transition-state theory on rev-vdW-DF2//r²SCAN+rVV10 (no better than guessing on published processes) gives the initial uptake of tricarbonyl(trimethylenemethane)ruthenium after the inhibitor acetylacetone (enol) (100 Pa; a full layer wherever it stays) on amorphous Si₃N₄ (4.3 NH₂ and 4.3 NH per nm²) relative to amorphous SiO₂ (4.1 OH per nm²) (precursor at 10 Pa) (remark: this method missed its lab check on sticking probabilities; first steps on ideal surfaces, not a film's selectivity; one patch of a glass that a learned potential made; the limits are for a further step that takes 1 s or no time; the reference surface relaxed to a lower form; the slab has a lower form; this approach missed its lab check on selectivity) a lower bound on log10 of the Si₃N₄:SiO₂ uptake-rate ratio at 150 °C of -6.4, a lower bound on log10 of the Si₃N₄:SiO₂ uptake-rate ratio at 250 °C of -6.5, a lower bound on log10 of the Si₃N₄:SiO₂ uptake-rate ratio at 350 °C of -5.2, a log10 of the Si₃N₄/SiO₂ uptake rate ratio, upper limit, at 150 °C of -1.2, a log10 of the Si₃N₄/SiO₂ uptake rate ratio, upper limit, at 250 °C of 1.4 and a log10 of the Si₃N₄/SiO₂ uptake rate ratio, upper limit, at 350 °C of 3.4.